Simulation summary

Compound; Space group; System; Theory; Remark; Result
NiBiIn4; P4/mmm; -; rVV10; -; density of states within about 0.4 eV of the Fermi level 0.495 states/eV per atom
Cr2FeCoAl8; I4/mmm; -; WC; not the ground state; "density of states within about 0.4 eV of the Fermi level 0.450 states/eV per atom; spin polarisation near the Fermi level -8.00 %; largest spin moment on one atom 1.913 μB"
Mg2CuAgSb2; P-4m2; -; r2SCAN+D4; -; density of states within about 0.4 eV of the Fermi level 0.102 states/eV per atom
VNi5; Cmmm; -; GGA-PBEsol; -; "density of states within about 0.4 eV of the Fermi level 1.130 states/eV per atom; highest zone-centre vibration of the computed cell 303.0 cm⁻¹"
TaVIr6Al4; I4/mmm; +2.4% uniaxial strain along [001]; vdW-DF-C09; -; "density of states within about 0.4 eV of the Fermi level 0.394 states/eV per atom; energy relative to the unstrained cell 6.195 meV/atom; uniaxial stress, positive in tension 6.099 GPa"
TaMo4; I4/mmm; -; rev-vdW-DF2; -; density of states within about 0.4 eV of the Fermi level 0.512 states/eV per atom
Zr6PtBiSb; P-6; -; LAK; -; density of states within about 0.4 eV of the Fermi level 0.653 states/eV per atom
Ti2CO; P-3m1; at the lattice parameters of Ti2CN; WC; -; density of states within about 0.4 eV of the Fermi level 0.488 states/eV per atom
ruthenium monosilicide; Pnma; -; r²SCAN; -; density of states within about 0.4 eV of the Fermi level 0.618 states/eV per atom
NbPd3; Fmmm; -; DFT-LDA; -; density of states within about 0.4 eV of the Fermi level 0.517 states/eV per atom
Cu2GeSeTe2; Cm; -; r2SCAN+D3(BJ)-ATM; -; density of states within about 0.4 eV of the Fermi level 0.257 states/eV per atom
Cr3MoRu2; R-3m; -; r²SCAN; -; "density of states within about 0.4 eV of the Fermi level 0.763 states/eV per atom; highest zone-centre vibration of the computed cell 415.1 cm⁻¹; energy of mixing from Cr2Ru and Mo2Ru in the Fd-3m structure 24.88 meV/atom"